Simulation summary

Formula & Space group & System & Functional & Remark & Result \\
\hline
Cl1 H3 O1 & R3m & - & SevenNet-0+D3(BJ) (machine-learned potential) & - & lowest zone-centre optic mode frequency (negative when imaginary) 179.6 cm^-1 \\
Al1 B1 N2 & R3m & - & DFT-LDA & - & harmonic mean of the directional hole effective masses 0.896 m₀ \\
LiBS2 & I-42d & - & r2SCAN meta-GGA & - & lowest zone-centre optic mode frequency (negative when imaginary) 165.9 cm^-1; average ε$_{∞}$ 5.097; polarization-averaged long-wavelength refractive index 2.258; n$_{e}$ − n$_{o}$ 0.014 \\
Ba4 Ni1 Zn1 & P4/mmm & - & r2SCAN meta-GGA & doubtful: two programs disagree under PBEsol & avg. NN distance at the Ni site (8 neighbors) 3.322 Å \\
HfZrS2Se2 & Cm & +2% uniaxial strain along [010] & rev-vdW-DF2 & - & mean atomic volume 23.9 A^3/atom \\
Hg3ZnS3Te & Pm & - & DFT (PBEsol) & - & calculated band gap 0.00 eV \\
AuCu5Sn2 & I4/mmm & - & PBEsol+D3(BJ) & - & mean atomic volume 14.1 A^3/atom \\
ordered NaSn$_{0.5}$Ge$_{0.5}$Te$_{2}$ & Fmm2 & - & HSE06 hybrid DFT & doubtful & harmonic mean of the directional hole effective masses 0.242 m₀ \\
Cu2 Ga2 Mg1 Ti1 & P$\bar{3}$m1 & - & BEEF-vdW & - & calculated band gap 0.00 eV \\
I4 In2 Se1 & I4/mmm & - & DFT-LDA & without LO-TO splitting & highest-frequency Γ mode without LO–TO splitting 150 cm^-1 \\
Al1 Nb1 O4 & Cmmm & [100] axis strained uniaxially by +1.5% & MACE-MPA-0+D3(BJ) (machine-learned potential) & - & mean atomic volume 10.6 A^3/atom \\
Hf1 O3 Sn1 & R3m & - & PET-MAD-S 1.6+D3(BJ) (machine-learned potential) & - & elastic constant C$_{44}$ 48.04 GPa; ν$_{H}$ 0.322; polycrystalline longitudinal sound velocity 5.032 km/s; polycrystalline transverse sound velocity 2.580 km/s; Debye temperature from elastic constants 354.6 K \\
KNaLi2Be4P4 & C2/m & - & DFT (PBEsol) & - & average ε$_{∞}$ 8.343; polarization-averaged long-wavelength refractive index 2.888 \\
Ge1 O2 & I$\bar{4}$2d & - & r2SCAN meta-GGA & - & highest phonon frequency at q = 0 for the cell used in the calculation 943.8 cm^-1 \\
Al1 Ga5 P2 Sb4 & P3m1 & - & r2SCAN meta-GGA & - & enthalpy of formation -0.26 eV per atom \\
Br1 H1 I1 La1 & R3m & under 0.5 GPa pressure & HSE06+D3 & - & calculated smallest direct gap 4.454 eV \\